First-principles data

r²SCAN linear response gives beta-NaFeO2 (transition: Néel) a Curie-Weiss temperature from linear response of -1364 K, a magnon bandwidth from linear-response theory of 163 meV and a magnon velocity from linear response of 49.1 km s⁻¹.
r²SCAN linear response predicts that CrTh2N3 (Immm, no. 71) has a Curie-Weiss temperature from linear response of -1017 K.